Relaxed structures from a DFT study of these cases:
- As on Ga's site with added H near the interface of Al2O3 on cation-terminated In0.5Ga0.5As(001)
- As on Ga's site near the interface of Al2O3 on cation-terminated In0.5Ga0.5As(001)

They can include metastable forms and reference structures, such as a clean host or a free molecule. Learned potentials proposed many of the starting structures, and made any amorphous part.

A periodic cell (Al58As49Ga27H3In28O98, charge +1), relaxed in r2SCAN:
263
Lattice="11.849 0 0 0 11.7451 0 0.4268 0.5867 31.418" pbc="T T T"
In 6.537 5.622 0.037
In 0.478 0.091 0.109
Ga 9.079 3.108 0.088
O 7.906 10.615 0.133
Ga 2.674 3.291 0.239
In 11.438 6.599 0.305
In 6.143 0.059 0.455
Ga 2.923 9.164 0.89
Ga 8.986 9.277 0.859
As 4.398 4.72 1.511
As 7.661 1.798 1.668
As 10.265 4.681 1.65
As 1.71 1.661 1.838
As 1.568 7.452 1.846
As 7.556 7.46 1.752
As 10.566 10.762 1.909
As 4.453 10.619 2.018
In 0.068 3.208 3.125
In 5.944 3.259 3.087
Ga 9.043 0.356 3.241
Ga 3.131 6.062 3.197
Ga 8.909 6.055 3.242
In 6.028 8.951 3.298
In 0.106 9.096 3.339
Ga 3.039 0.335 3.406
As 1.721 4.611 4.638
As 7.671 10.519 4.637
As 4.496 1.781 4.727
As 10.345 1.823 4.722
As 7.554 4.612 4.695
As 10.327 7.539 4.68
As 4.369 7.569 4.736
As 1.722 10.53 4.8
In 6.072 0.226 6.142
In 0.134 6.101 6.124
Ga 8.997 9.044 6.136
In 11.926 0.292 6.171
Ga 3.074 3.195 6.164
Ga 8.961 3.213 6.187
In 6.018 6.12 6.177
Ga 3.064 9.059 6.232
As 1.713 1.73 7.638
As 7.641 1.705 7.641
As 4.429 4.648 7.64
As 10.368 4.66 7.627
As 1.694 7.57 7.647
As 7.63 7.6 7.629
As 4.458 10.532 7.643
As 10.353 10.509 7.609
Ga 9.006 0.223 9.082
Ga 3.075 0.251 9.094
In 6.044 3.186 9.095
In 11.949 3.178 9.113
Ga 3.076 6.109 9.089
Ga 9.019 6.135 9.083
In 11.938 9.048 9.097
In 6.033 9.054 9.116
As 4.456 1.714 10.557
As 10.384 1.65 10.568
As 1.702 4.676 10.558
As 7.663 4.659 10.553
As 4.454 7.542 10.567
As 10.365 7.577 10.595
As 1.694 10.517 10.553
As 7.638 10.528 10.567
In 6.079 0.283 12.037
Ga 3.084 3.204 11.97
Ga 9.027 3.154 11.981
Ga 3.053 9.013 11.966
Ga 8.977 9.05 12.025
In 6.103 6.132 12.059
In 11.991 6.128 12.076
In 11.956 11.935 12.094
As 1.76 1.733 13.438
As 4.454 10.463 13.378
As 7.665 1.767 13.525
As 4.475 4.634 13.462
As 10.418 4.556 13.462
As 10.31 10.455 13.549
As 1.715 7.64 13.559
As 7.689 7.594 13.573
Ga 3.109 11.931 14.785
Ga 9.113 6.024 14.929
Ga 3.145 6.123 14.896
In 6.028 9.117 14.949
In 5.974 3.147 15.004
In 12.022 3.131 14.98
Ga 9.003 12.01 14.978
In 11.79 8.907 15.083
As 1.551 10.692 16.229
As 1.891 4.6 16.348
As 4.545 1.415 16.373
As 7.655 4.633 16.389
As 10.48 1.598 16.459
As 4.455 7.64 16.465
As 7.341 10.84 16.493
As 10.321 7.327 16.601
Ga 2.736 9.058 17.531
Ga 3.111 2.879 17.617
Ga 9.095 3.127 17.75
In 6.491 6.561 17.685
As 8.928 9.588 17.822
In 0.44 6.045 17.921
In 0.482 0.51 18.109
O 1.447 7.87 18.231
O 7.723 8.235 18.44
In 6.027 0.642 18.55
O 1.611 2.244 18.624
O 8.06 1.89 18.695
H 9.943 4.032 18.709
O 4.393 3.34 18.897
O 2.537 10.027 19.157
H 7.988 7.999 19.347
O 8.427 10.538 19.444
O 4.005 0.805 19.591
O 3.522 5.932 19.591
O 0.715 4.837 19.727
Al 4.833 4.838 19.717
O 6.205 6.042 19.735
Al 1.1 8.72 19.727
O 5.496 10.405 19.845
O 11.323 9.478 19.897
O 11.545 11.941 20.029
Al 1.188 3.166 20.055
Al 3.773 10.873 20.129
Al 10.125 10.833 20.229
Al 8.247 1.769 20.429
O 6.502 1.435 20.641
Al 4.34 2.291 20.569
O 11.878 7.274 20.586
Al 7.029 10.111 20.634
O 11.515 2.68 20.83
Al 3.162 6.828 20.978
O 2.334 8.341 20.996
O 2.703 3.169 21.106
O 5.364 3.809 21.074
O 9.437 0.652 21.191
Al 0.436 5.735 21.205
O 8.61 3.326 21.329
Al 6.237 6.856 21.345
O 7.2 8.395 21.277
Al 10.939 8.533 21.46
O 9.533 9.772 21.589
Al 11.429 1.017 21.703
O 3.103 10.718 21.841
Al 10.344 3.453 21.931
Al 6.914 3.848 21.938
O 2.084 5.766 22.015
O 4.594 6.975 22
O 7.22 11.17 22.048
O 4.389 1.257 22.136
O 10.959 5.084 22.212
Al 6.102 0.848 22.404
O 1.284 1.091 22.365
O 6.985 5.584 22.359
O 9.852 7.5 22.494
Al 2.166 9.299 22.503
Al 2.814 4.185 22.564
O 0.347 9.153 22.573
Al 8.463 8.627 22.65
Al 2.913 0.5 22.784
Al 9.032 11.357 22.829
O 10.921 11.51 23.027
O 6.704 2.527 23.058
O 10.951 2.369 23.211
O 4.166 4.752 23.538
Al 10.252 6.141 23.536
O 1.459 3.816 23.664
O 2.908 8.15 23.671
Al 1.039 2.09 23.845
Al 3.812 6.601 23.753
O 8.82 1.069 23.891
O 7.573 7.726 23.927
O 8.693 9.933 23.88
Al 11.841 10.305 23.899
Al 7.229 6.034 24.086
O 8.934 5.209 24.232
O 1.8 10.37 24.159
O 2.785 1.397 24.333
O 6.149 12.185 24.293
Al 7.32 1.734 24.486
O 11.736 6.44 24.474
O 5.275 6.761 24.736
Al 1.117 5.18 24.805
Al 10.259 1.65 24.882
O 6.749 4.71 25.148
Al 2.416 9.011 25.148
O 12.048 1.415 25.215
Al 4.969 4.703 25.204
O 2.667 5.883 25.21
Al 8.176 8.927 25.228
O 11.048 9.582 25.294
O 6.349 9.541 25.421
O 9.482 7.563 25.593
Al 8.515 4.121 25.684
O 10.228 3.351 25.769
Al 11.407 7.816 25.779
Al 6.054 11.238 25.8
Al 3.686 1.488 25.872
O 7.83 2.481 25.945
O 4.58 3.069 25.918
Al 5.403 8.144 25.911
O 1.008 4.319 26.344
O 1.267 8.302 26.254
O 3.744 8.723 26.254
O 9.727 12.228 26.256
O 4.546 11.806 26.473
Al 10.272 10.511 26.75
Al 0.723 1.039 26.836
O 8.592 9.684 26.794
O 4.519 5.371 26.904
Al 2.622 5.082 27.045
O 2.376 1.492 27.1
Al 11.384 3.652 27.113
Al 9.378 6.629 27.09
O 11.143 6.552 27.083
O 6.577 7.444 27.081
O 12.084 11.175 27.104
O 8.673 5.037 27.223
O 6.924 12.039 27.166
Al 8.433 1.269 27.34
Al 2.615 8.074 27.64
Al 4.853 3.662 27.711
O 11.524 2.044 27.864
O 1.921 6.429 27.993
Al 7.627 8.805 28.109
O 3.106 3.789 28.207
Al 5.588 6.328 28.151
O 10.839 9.411 28.225
Al 5.432 12.09 28.345
O 4.911 2.071 28.402
O 8.668 2.659 28.467
O 6.233 4.615 28.479
Al 12.113 6.177 28.481
O 8.866 7.431 28.51
O 4.167 7.536 28.457
O 6.059 9.682 28.472
Al 12.231 10.373 28.641
Al 3.08 1.932 28.746
Al 7.968 4.217 28.716
O 11.726 4.469 28.708
O 1.981 9.506 28.712
O 9.253 12.041 28.799
O 3.725 11.884 29.123
Al 10.626 1.315 29.252
Al 10.007 8.449 29.493
Al 5.197 8.548 29.472
O 8.456 9.487 29.565
O 11.447 7.165 29.706
O 6.217 7.112 29.75
Al 3.043 10.468 29.785
Al 8.098 11.156 29.797
O 11.772 11.712 29.755
O 6.537 12.022 29.817
O 1.704 2.092 29.893
Al 0.628 3.5 30.033
O 8.317 4.73 30.424
O 10.875 2.629 30.551
O 4.19 9.375 30.614
H 4.118 3.214 30.669
O 1.497 4.616 31.059
O 10.482 8.809 31.201
O 2.161 10.777 31.268

A periodic cell (Al58As49Ga27H3In28O98, charge +1), relaxed in r2SCAN:
263
Lattice="11.849 0 0 0 11.7451 0 0.4268 0.5867 31.418" pbc="T T T"
In 6.534 5.635 0.035
In 0.481 0.098 0.115
Ga 9.074 3.117 0.087
O 7.898 10.619 0.146
Ga 2.677 3.295 0.239
In 11.435 6.611 0.308
In 6.139 0.069 0.466
Ga 2.925 9.166 0.893
Ga 8.984 9.284 0.866
As 4.405 4.722 1.509
As 10.271 4.684 1.647
As 7.669 1.801 1.67
As 1.723 1.661 1.84
As 1.575 7.45 1.844
As 7.562 7.459 1.753
As 10.573 10.764 1.908
As 4.458 10.615 2.023
In 0.079 3.211 3.117
In 5.954 3.263 3.082
Ga 9.054 0.358 3.238
Ga 3.141 6.061 3.192
Ga 8.918 6.052 3.238
In 6.039 8.95 3.296
In 0.119 9.098 3.333
Ga 3.049 0.334 3.407
As 1.738 4.605 4.63
As 7.692 10.512 4.629
As 4.515 1.777 4.72
As 10.363 1.819 4.715
As 7.57 4.606 4.692
As 10.344 7.535 4.669
As 4.385 7.562 4.732
As 1.737 10.524 4.797
In 6.096 0.221 6.127
In 0.153 6.099 6.109
Ga 9.02 9.036 6.126
In 0.096 0.289 6.164
Ga 3.094 3.19 6.153
Ga 8.98 3.205 6.178
In 6.036 6.114 6.171
Ga 3.084 9.052 6.224
As 1.741 1.72 7.626
As 7.667 1.69 7.63
As 4.451 4.635 7.631
As 10.396 4.65 7.609
As 1.717 7.559 7.635
As 7.659 7.587 7.617
As 4.49 10.522 7.626
As 10.38 10.497 7.598
Ga 3.115 0.243 9.074
Ga 9.033 0.207 9.069
In 0.132 3.176 9.093
In 6.066 3.167 9.08
Ga 3.099 6.097 9.075
Ga 9.047 6.115 9.066
In 6.068 9.046 9.097
In 11.971 9.041 9.084
As 10.421 1.641 10.54
As 7.695 4.63 10.531
As 4.491 7.525 10.538
As 1.754 10.5 10.527
As 4.487 1.698 10.555
As 1.737 4.657 10.551
As 10.403 7.554 10.569
As 7.667 10.514 10.556
Ga 3.118 9.002 11.946
In 6.112 0.267 12.037
Ga 9.052 3.12 11.96
Ga 3.123 3.193 11.972
In 6.122 6.096 12.023
Ga 9.014 9.019 11.99
In 0.181 11.945 12.039
In 0.176 6.114 12.059
As 1.804 1.726 13.449
As 10.441 4.536 13.431
As 4.506 10.436 13.388
As 10.381 10.456 13.449
As 7.713 1.731 13.522
As 4.519 4.611 13.473
As 1.8 7.601 13.521
As 7.682 7.58 13.52
Ga 9.029 5.96 14.834
Ga 3.148 11.895 14.782
Ga 3.228 6.129 14.925
In 11.919 8.977 14.949
Ga 9.065 11.931 14.929
In 6.046 3.134 15.008
In 12.028 3.116 14.969
In 6.075 9.094 14.982
As 1.598 10.695 16.25
As 1.925 4.578 16.322
As 4.595 1.399 16.377
As 10.477 1.583 16.42
As 7.664 4.641 16.421
As 10.497 7.226 16.355
As 7.657 10.593 16.442
As 4.524 7.61 16.523
Ga 2.781 9.043 17.54
Ga 3.12 2.852 17.637
As 9.245 8.962 17.607
Ga 9.098 3.098 17.743
In 6.646 6.635 17.787
In 0.562 6.024 17.964
In 0.45 0.538 18.083
O 1.436 7.897 18.224
O 8.001 8.04 18.422
In 5.952 0.721 18.617
O 1.591 2.26 18.628
H 8.069 10.895 18.608
O 8.042 1.886 18.709
H 9.977 3.976 18.697
O 4.387 3.341 18.913
O 2.543 10.024 19.159
O 3.94 0.84 19.626
O 3.454 5.924 19.597
O 8.302 10.779 19.555
O 0.69 4.838 19.749
Al 4.795 4.859 19.723
Al 1.101 8.746 19.729
O 6.152 6.049 19.763
O 11.358 9.533 19.937
O 5.473 10.469 19.854
O 11.473 11.998 19.982
Al 1.161 3.163 20.073
Al 3.74 10.898 20.147
Al 10.099 10.845 20.2
Al 8.224 1.778 20.452
Al 4.298 2.319 20.613
O 11.846 7.282 20.561
O 6.464 1.485 20.667
Al 6.972 10.129 20.699
O 11.488 2.701 20.853
Al 3.126 6.826 20.993
O 2.308 8.345 21.005
O 2.668 3.182 21.126
O 5.312 3.838 21.102
O 9.431 0.696 21.24
Al 0.395 5.753 21.218
O 8.578 3.346 21.339
Al 6.211 6.882 21.354
O 7.091 8.451 21.369
Al 10.904 8.545 21.443
O 9.463 9.772 21.521
Al 11.378 1.03 21.704
O 3.065 10.726 21.847
Al 6.879 3.873 21.946
Al 10.309 3.471 21.952
O 2.041 5.777 22.03
O 4.556 6.966 22.007
O 7.181 11.219 22.09
O 4.351 1.269 22.164
O 10.924 5.103 22.228
Al 6.067 0.884 22.441
O 1.244 1.098 22.368
O 6.958 5.607 22.374
O 9.828 7.522 22.498
Al 2.13 9.301 22.512
Al 2.781 4.202 22.582
Al 8.425 8.633 22.646
O 0.311 9.141 22.586
Al 2.87 0.501 22.802
Al 9 11.388 22.839
O 10.892 11.504 23.017
O 6.678 2.557 23.079
O 10.921 2.384 23.232
O 4.136 4.761 23.556
Al 10.223 6.17 23.553
O 1.429 3.826 23.68
O 2.886 8.162 23.679
Al 0.998 2.102 23.848
Al 3.794 6.614 23.763
O 8.795 1.084 23.922
O 8.692 9.941 23.865
Al 11.81 10.306 23.898
O 7.571 7.736 23.957
Al 7.201 6.051 24.1
O 8.913 5.226 24.248
O 1.773 10.38 24.156
O 6.114 0.48 24.324
O 2.749 1.401 24.347
Al 7.296 1.764 24.509
O 11.718 6.457 24.483
O 5.262 6.778 24.737
Al 1.093 5.195 24.818
Al 10.233 1.671 24.907
O 12.022 1.425 25.226
Al 4.95 4.704 25.21
O 6.727 4.721 25.16
O 2.645 5.898 25.222
Al 8.177 8.946 25.227
Al 2.401 9.027 25.153
O 11.033 9.599 25.308
O 6.343 9.565 25.424
O 9.483 7.578 25.602
Al 8.498 4.141 25.698
O 10.212 3.369 25.789
Al 11.397 7.83 25.789
Al 6.039 11.257 25.817
Al 3.666 1.493 25.877
O 4.563 3.073 25.927
Al 5.397 8.165 25.908
O 7.815 2.502 25.968
O 9.713 0.5 26.279
O 1.256 8.319 26.264
O 3.735 8.739 26.254
O 0.993 4.332 26.358
O 4.529 11.816 26.493
Al 0.709 1.052 26.843
O 8.584 9.699 26.798
Al 10.263 10.527 26.761
O 4.505 5.38 26.907
O 2.362 1.503 27.111
Al 11.371 3.666 27.129
Al 2.609 5.094 27.051
Al 9.371 6.643 27.096
O 11.136 6.562 27.091
O 6.566 7.46 27.082
O 12.075 11.188 27.113
O 8.656 5.055 27.235
O 6.912 12.056 27.183
Al 8.419 1.286 27.36
Al 2.607 8.087 27.642
Al 4.839 3.673 27.72
O 11.514 2.057 27.877
O 1.914 6.442 28.002
Al 5.577 6.341 28.149
Al 7.62 8.819 28.112
O 3.093 3.801 28.215
O 10.831 9.424 28.233
O 4.901 2.086 28.416
Al 5.42 12.105 28.359
O 8.65 2.675 28.485
O 6.217 4.63 28.486
Al 12.106 6.188 28.489
O 8.858 7.446 28.514
O 4.16 7.549 28.458
O 6.052 9.697 28.476
Al 12.225 10.382 28.646
Al 7.953 4.233 28.725
O 11.717 4.482 28.723
O 1.975 9.517 28.718
Al 3.07 1.943 28.754
O 9.244 12.058 28.819
O 3.714 11.898 29.137
Al 10.626 1.321 29.266
Al 9.999 8.462 29.498
Al 5.191 8.56 29.472
O 8.447 9.499 29.571
O 11.44 7.178 29.711
O 6.21 7.124 29.751
Al 3.037 10.477 29.792
Al 8.088 11.166 29.809
O 11.771 11.719 29.765
O 6.528 12.031 29.831
O 1.696 2.102 29.904
Al 0.623 3.511 30.044
O 8.309 4.745 30.432
O 10.872 2.637 30.561
O 4.186 9.384 30.616
H 4.118 3.22 30.667
O 1.497 4.622 31.071
O 10.479 8.819 31.205
O 2.158 10.779 31.279

A periodic cell (Al58As49Ga27H3In28O98, charge +1), relaxed in r2SCAN:
263
Lattice="11.849 0 0 0 11.7451 0 0.4268 0.5867 31.418" pbc="T T T"
In 6.541 5.624 0.043
In 0.483 0.083 0.115
Ga 9.085 3.107 0.093
O 7.917 10.614 0.132
Ga 2.686 3.286 0.246
In 11.437 6.607 0.309
In 6.151 0.057 0.459
Ga 2.932 9.161 0.892
Ga 8.993 9.277 0.865
As 4.405 4.718 1.515
As 7.668 1.797 1.671
As 10.273 4.681 1.651
As 1.716 1.657 1.841
As 1.574 7.451 1.847
As 7.563 7.461 1.756
As 10.574 10.759 1.916
As 4.46 10.617 2.02
In 0.076 3.207 3.13
In 5.952 3.259 3.095
Ga 9.05 0.357 3.248
Ga 3.136 6.061 3.202
Ga 8.917 6.054 3.248
In 6.035 8.951 3.305
In 0.116 9.094 3.349
Ga 3.045 0.333 3.411
As 1.728 4.611 4.641
As 7.677 10.522 4.641
As 4.502 1.779 4.731
As 10.352 1.823 4.727
As 7.561 4.614 4.701
As 10.335 7.538 4.686
As 4.375 7.568 4.74
As 1.729 10.53 4.807
In 0.143 6.1 6.133
Ga 9.003 9.046 6.142
In 6.078 0.227 6.152
In 0.084 0.292 6.181
Ga 3.081 3.195 6.171
Ga 8.968 3.214 6.195
In 6.025 6.122 6.186
Ga 3.071 9.058 6.241
As 1.719 1.732 7.645
As 7.646 1.707 7.649
As 4.436 4.647 7.646
As 10.377 4.66 7.634
As 7.635 7.607 7.636
As 10.357 10.509 7.615
As 1.702 7.569 7.655
As 4.465 10.532 7.651
Ga 9.009 0.222 9.092
Ga 3.08 0.251 9.102
In 6.05 3.189 9.107
In 11.955 3.177 9.126
Ga 3.087 6.109 9.1
Ga 9.029 6.142 9.088
In 11.94 9.044 9.104
In 6.039 9.058 9.133
As 10.387 1.648 10.576
As 4.463 1.712 10.565
As 1.708 4.678 10.566
As 7.672 4.672 10.553
As 4.463 7.541 10.581
As 10.37 7.58 10.609
As 1.696 10.515 10.554
As 7.643 10.532 10.585
Ga 3.093 3.205 11.975
Ga 9.03 3.164 11.979
Ga 3.051 9.013 11.973
Ga 8.981 9.051 12.047
In 6.084 0.288 12.061
In 6.129 6.145 12.079
In 12.002 6.133 12.09
In 11.953 11.922 12.101
As 1.76 1.723 13.431
As 4.453 10.456 13.382
As 7.669 1.798 13.53
As 4.492 4.637 13.456
As 10.427 4.552 13.466
As 1.716 7.648 13.576
As 7.704 7.606 13.611
As 10.311 10.456 13.577
Ga 3.103 11.923 14.782
Ga 3.182 6.141 14.891
Ga 8.997 0.291 14.981
In 12.03 3.118 14.977
In 5.976 3.166 15.031
Ga 9.131 6.007 14.951
In 6.011 9.123 14.984
In 11.766 8.882 15.12
As 1.545 10.684 16.244
As 1.945 4.562 16.309
As 4.531 1.414 16.368
As 7.641 4.676 16.42
As 7.291 10.938 16.447
As 10.474 1.615 16.479
As 4.497 7.589 16.494
As 10.343 7.272 16.658
Ga 2.769 9.026 17.48
Ga 3.106 2.854 17.619
Ga 9.086 3.167 17.752
In 0.49 5.987 17.843
In 6.64 6.684 17.771
As 8.669 9.553 17.876
In 0.459 0.503 18.125
O 1.497 7.821 18.224
In 6.017 0.64 18.531
O 7.506 8.413 18.489
O 1.589 2.241 18.63
O 8.051 1.921 18.688
H 9.947 4.044 18.726
O 4.387 3.327 18.897
H 10.925 8.841 18.89
O 2.535 9.996 19.159
O 8.352 10.66 19.434
O 11.33 9.466 19.521
O 3.973 0.809 19.587
O 3.511 5.908 19.597
Al 4.843 4.835 19.691
O 0.691 4.85 19.723
O 6.199 6.03 19.75
Al 1.236 8.706 19.701
O 5.464 10.414 19.847
Al 1.176 3.176 20.051
Al 3.761 10.881 20.121
O 11.554 11.825 20.101
Al 10.014 10.906 20.198
Al 8.216 1.791 20.415
O 6.476 1.446 20.63
Al 4.34 2.293 20.558
O 11.874 7.345 20.583
Al 6.998 10.061 20.594
O 11.503 2.649 20.811
Al 3.184 6.798 20.99
O 2.372 8.322 21.017
O 2.684 3.163 21.109
O 5.35 3.816 21.072
O 9.411 0.668 21.188
Al 0.423 5.766 21.182
O 8.6 3.332 21.328
Al 6.246 6.857 21.337
O 7.149 8.415 21.358
Al 10.931 8.489 21.535
O 9.601 9.694 21.458
Al 11.421 1.003 21.716
O 3.102 10.725 21.838
Al 10.34 3.453 21.911
Al 6.899 3.859 21.936
O 2.062 5.769 22.007
O 4.6 6.959 22.015
O 7.232 11.164 22.016
O 4.387 1.261 22.131
O 10.951 5.096 22.193
Al 6.102 0.841 22.386
O 1.27 1.074 22.38
O 6.988 5.589 22.369
O 0.363 9.249 22.474
Al 2.193 9.309 22.508
Al 2.806 4.189 22.556
O 9.862 7.498 22.553
Al 8.439 8.607 22.634
Al 2.916 0.513 22.774
Al 8.99 11.404 22.844
O 6.688 2.531 23.049
O 10.874 11.515 23.033
O 10.946 2.375 23.203
O 4.155 4.751 23.54
Al 10.254 6.116 23.565
O 1.457 3.816 23.666
O 2.9 8.143 23.676
Al 1.041 2.092 23.847
Al 3.823 6.601 23.757
O 8.711 9.924 23.823
O 8.801 1.099 23.898
Al 11.84 10.33 23.884
O 7.595 7.717 23.951
Al 7.216 6.033 24.096
O 8.93 5.199 24.248
O 1.792 10.351 24.156
O 2.783 1.395 24.331
O 6.154 12.179 24.28
Al 7.292 1.757 24.488
O 11.75 6.436 24.474
O 5.287 6.761 24.736
Al 1.129 5.176 24.812
Al 10.254 1.66 24.883
O 6.741 4.7 25.15
O 12.045 1.41 25.209
Al 4.962 4.693 25.205
O 2.676 5.883 25.219
Al 8.199 8.931 25.209
Al 2.416 9.003 25.156
O 11.058 9.579 25.269
O 6.364 9.543 25.409
O 9.506 7.563 25.597
Al 8.509 4.117 25.696
O 10.228 3.35 25.776
Al 11.413 7.813 25.788
Al 6.058 11.237 25.792
Al 3.686 1.481 25.871
O 4.582 3.06 25.916
Al 5.416 8.148 25.909
O 7.821 2.481 25.952
O 9.728 12.227 26.247
O 1.015 4.312 26.348
O 1.27 8.299 26.263
O 3.752 8.717 26.252
O 4.547 11.798 26.46
Al 10.283 10.513 26.741
Al 0.724 1.038 26.832
O 8.604 9.688 26.774
O 4.523 5.364 26.906
O 2.377 1.486 27.098
Al 11.387 3.652 27.119
Al 2.629 5.076 27.054
O 11.153 6.537 27.084
Al 9.388 6.625 27.092
O 6.584 7.444 27.079
O 12.088 11.17 27.094
O 8.671 5.038 27.228
O 6.927 12.034 27.161
Al 8.435 1.267 27.339
Al 2.624 8.068 27.645
Al 4.86 3.655 27.715
O 11.525 2.04 27.86
O 1.928 6.424 27.999
Al 7.634 8.81 28.097
O 3.113 3.781 28.209
Al 5.596 6.326 28.152
O 10.847 9.405 28.211
Al 5.44 12.08 28.347
O 4.917 2.061 28.396
O 8.663 2.658 28.464
O 6.235 4.612 28.483
Al 12.119 6.171 28.49
O 8.872 7.437 28.502
O 4.176 7.532 28.457
O 6.061 9.682 28.459
Al 0.389 10.367 28.634
Al 3.085 1.924 28.746
Al 7.969 4.215 28.724
O 11.734 4.463 28.714
O 1.988 9.502 28.71
O 9.262 12.042 28.794
O 3.731 11.876 29.117
Al 10.639 1.309 29.255
Al 5.207 8.548 29.47
Al 10.012 8.453 29.488
O 8.462 9.494 29.549
O 6.227 7.113 29.749
O 11.45 7.167 29.706
Al 3.049 10.463 29.787
Al 8.109 11.16 29.798
O 11.781 11.703 29.75
O 6.546 12.018 29.817
O 1.707 2.082 29.89
Al 0.637 3.493 30.04
O 8.323 4.73 30.427
O 10.882 2.623 30.551
O 4.199 9.373 30.612
H 4.124 3.203 30.672
O 1.509 4.609 31.059
O 10.485 8.816 31.194
O 2.169 10.772 31.268
